First-principles data

Task: estimate the r2SCAN result for orthorhombic YCoRu [Imma, #74].
Answer: elastic constant (C44) 63.3 GPa, elastic constant (C55) 43.1 GPa and elastic constant (C66) 27.5 GPa

Task: estimate the r2SCAN result for monoclinic Lu(SeO3)F [P21/m, #11] (remark: elastically unstable).
Answer: elastic constant (C46) -16.3 GPa

Q: What does r2SCAN+U give for triclinic Mg3V4(PO4)6 [P-1, #2]?
A: The elastic constant (C11) is 309 GPa, the elastic constant (C12) is 70.3 GPa, the elastic constant (C13) is 69.1 GPa, the elastic constant (C22) is 218 GPa, the elastic constant (C23) is 99.0 GPa and the elastic constant (C33) is 193 GPa.

Task: estimate the r2SCAN result for PrP2 [P21/c].
Answer: elastic constant (C11) 135 GPa, elastic constant (C12) 44.6 GPa, elastic constant (C13) 51.7 GPa, elastic constant (C22) 136 GPa, elastic constant (C23) 49.8 GPa and elastic constant (C33) 153 GPa